DFT results

Crystal & Symmetry & Case & Functional & Result \\
\hline
Rb2AsOF5 & I4mm & - & HSE06 hybrid DFT & elastic constant C44 7.75 GPa; Poisson's ratio (Hill average) 0.316; longitudinal speed of sound in a polycrystal 2.770 km/s; transverse speed of sound in a polycrystal 1.436 km/s; elastic Debye temperature 182.1 K \\
NaICl2 & R-3m & Te substituting for I, 1 in 7 & HSE06 hybrid DFT & calculated gap between filled and empty levels 1.031 eV; net spin moment of the cell 1 μB; largest spin moment on one atom 0.611 μB \\
CaAuIn & Pnma & point defect Pb$_\text{In}$, 25% Pb substitution & r2SCAN meta-GGA & density of states within about 0.4 eV of the Fermi level 0.432 states/eV per atom \\
CaPd4Al6 & P-6m2 & Pt substituting for Pd (9-fold site), 1 in 12 & M06-SX & density of states within about 0.4 eV of the Fermi level 0.249 states/eV per atom \\